Computed values

CaCo2Si2 (space group I4/mmm) was studied in r²SCAN (remark: not checked against measurements), where its Ca s contribution to the projected density of states at the Fermi level equals 2 %, its Ca p contribution to the projected density of states at the Fermi level equals 1 %, its percentage Ca d character of the projected density of states at the Fermi level equals 6 %, its Co s contribution to the projected density of states at the Fermi level equals 2 %, its Co p contribution to the projected density of states at the Fermi level equals 4 % and its percentage Co d character of the projected density of states at the Fermi level equals 50 %. The reaction [C6H4S]H* + RuO4 → [C6H4S]ORuO2(OH)* at a full inhibitor layer of benzenethiol (bound by PhSH + NH2* → C6H5S* + NH3; 3.4 per nm²) on amorphous Si3N4 with 4.3 NH2 and 4.3 NH per nm² (1.16 nm² cell) was studied in optB88-vdW//r2SCAN+rVV10 (remark: not checked against measurements; its edge-sharing tetrahedra may be unusually reactive; one patch of a glass that a learned potential made; the slab has a lower form), where its ΔETS (vs. separated reactants) equals 0.31 eV, its energy barrier with respect to the adsorbed state equals 0.74 eV and its ΔEr for forming the adsorbed products from the non-interacting reactants equals -1.31 eV. Within r2SCAN+rVV10, the reaction [C3H7O]* + HfCp(NMe2)3 → NMe2* + [C3H7O]Hf(C5H5)(NMe2)2 (HfCp(NMe2)3 = (cyclopentadienyl)tris(dimethylamido)hafnium) at a full inhibitor layer of isopropanol (bound by iPrOH → C3H7O* + ½ H2; 4.0 per nm²), less one molecule per cell, on bare tungsten(110) (supercell area of 1.48 nm²) (remark: not checked against measurements) is found to have a ΔEr for forming the adsorbed products from the non-interacting reactants of -0.54 eV and a reaction energy from the separated reactants to the separated products of 0.31 eV. Within TASK on r2SCAN geometries, Ti-doped InGaZnO4 (R3m, 6.25% of Zn sites, 7.7×10²⁰ cm⁻³) (crystalline, Ga and Zn in distinct layers, ordered neutral dopants, lattice constants fixed at pristine r2SCAN values, SOC neglected) (remark: not checked against measurements) is found to have a Fermi level referenced to the CBM in the charged, jellium-compensated undoped cell with as many conduction electrons of 1.341 eV. An O atom (bonded to 1 In and 3 Zn; 3.75 Å from the defect) at an O vacancy holding two H (charge 0; as two H on metals; the missing O was bonded to 3 In and 1 Zn; nearest metals Zn at 1.9 Å, In at 2.2 Å, In at 2.2 Å, In at 2.3 Å and Ga at 3.1 Å) in amorphous phase of InGaZnO4 (3 K/ps quench) was studied in r²SCAN (remark: such values missed their lab check; a learned potential made the glass), where its NQCC C_Q for ¹⁷O equals -2.17 MHz and its asymmetry ηQ of the quadrupole coupling tensor equals 0.21. one excess H2O in molecular or dissociated (2 OH) form in a-InGaZnO (In/Ga/Zn = 1/3/2) (charge 0, as two hydroxyls, with O bonded to Zn at 2.03 Å, Zn at 2.07 Å, In at 2.17 Å, and O bonded to Zn at 1.98 Å, Ga at 2.03 Å) was studied in r²SCAN (remark: a learned potential made the glass), where its highest local vibrational mode frequency of the defect (harmonic, frozen host) equals 3422 cm⁻¹ and its average net Bader charge on that O equals -1.30 e. Within PBE0-D3(BJ)//ωB97X-D3(BJ), the gas-phase electron-impact dissociative ionization e + RuBr(CO)3 → RuBr(CO)2⁺ + CO + 2e (remark: not checked against measurements) is found to have a thermochemical threshold Eth(0 K) of 10.04 eV. Within HSE06 on r2SCAN geometries, a Ga atom (neighbours O at 1.84, 1.89, 1.92 and 2.11 Å; H at 1.71 Å; nearest metal Ga at 2.90 Å; 1.71 Å from the defect) at an O vacancy holding one H (charge 0; as H on metal; the missing O was bonded to 4 Ga; nearest metals Ga at 1.6 Å, Ga at 2.0 Å, Ga at 2.2 Å, Ga at 2.2 Å and Ga at 3.3 Å) in amorphous-phase Ga2O3 (remark: a learned potential made the glass; it may ionize in a larger cell; this form is never the stable one in HSE06) is found to have a s contribution to the local spin moment in the PAW sphere of 0.025 electrons, a p-electron spin moment of the atom within its PAW sphere of 0.028 electrons and a local d spin magnetization in the PAW sphere of 0.007 electrons. Within rev-vdW-DF2, AlI2/Al-terminated RuAl(100) with an O precoverage of 20.5 nm⁻² (A = 1.07 nm²) (remark: the surface itself rearranges; the layer rearranges into a lower form than its reference; may include a further rebuilding of the surface) is found to have a shortest Al(adsorbate)–Al(surface) bond length of 2.64 Å, a shortest I–Al bond length between adsorbate and surface of 2.57 Å and a longest Al-I bond length in the adsorbate of 2.85 Å. Within r2SCAN ΔSCF on r2SCAN+rVV10 geometries, a P atom (in F4P; bonded to 4 F, and to O of the surface) of reacted PF5 (split into F4HOP (with OH from the slab, with no bond to the surface) and F (on Al)) on hydroxylated α-Al2O3(0001), with 15.3 bridging OH per nm² (coverage 0.73 per nm²) (remark: its lab check passed, but had no case like this; other products may be lower) is found to have a P 2p3/2 core-electron binding energy (CEBE) from the adsorbate-free substrate's vacuum level on a scale anchored to one measured line of 141.28 eV. Within optB88-vdW//rev-vdW-DF2, the surface reaction H2(ad) → 2 H(ad) on Ru(0001) with coadsorbed cyclopentadienyl at 2.5 nm⁻² (A = 1.59 nm²) (remark: not checked against measurements; an adsorbed state may be short-lived) is found to have an energy change of the surface reaction, each species adsorbed on its own of -0.99 eV. Within ωB97M-V//ωB97X-D3(BJ), gaseous IrCp(CO)2 (name: dicarbonyl(cyclopentadienyl)iridium) is found to have a ΔE_relax (cation, neutral geometry → cation geometry) of -0.31 eV. a substrate-free ZrO2 film with a thickness of 6 cation layers, cut parallel to the (010) plane of the polar Pca21 crystal (polar axis: c, adsorbate: O as peroxide, atoms added per face per cell: 2, cell area: 27 Å²) was studied in one-shot HSE06 on r2SCAN+rVV10 orbitals and geometries (remark: this method missed its lab check; the k-mesh can miss a band edge), where its mean bulk-based ionization potential (IP) of the top and bottom surfaces equals 10.06 eV. A nearest-neighbor V_O–Zr_Hf pair in monoclinic hafnium(IV) oxide (O site in a shell of 4 Hf, mean radius 2.20 Å, charge states +1 and 0 with net moments of 1 μB and 0 μB respectively, the +1 state being metastable) was studied in r²SCAN (remark: such barriers missed their lab check, and real ones can be far lower), where its classical electron-capture energy barrier from the crossing of the configuration-coordinate curves, initial charge +1 equals 0.18 eV and its Marcus barrier height for electron trapping at the defect with charge +1 equals 0.16 eV. CO on N's site in free-standing monolayer h-BN was studied in dielectric-dependent range-separated hybrid r2SCAN, where its stable defect charge q (EF = midgap) equals 0.00 e, its maximum stable charge state equals 1 e and its lowest accessible stable charge state q equals -1 e. Within harmonic transition-state theory on r2SCAN+rVV10//rev-vdW-DF2, the reaction Mo(NH2)Br3* → Mo(NH2)Br2* + Br* on Mo/N-terminated β-Mo2N(001) (remark: the same calculation in rev-vdW-DF2 missed its lab check on barriers; may include the slab's own magnetism) is found to have a log10 of the rate constant of the forward reaction in s⁻¹ at 200 °C of 5.4, a log10 of the rate constant of the forward reaction in s⁻¹ at 300 °C of 6.7 and a log10 of the rate constant of the forward reaction in s⁻¹ at 400 °C of 7.7.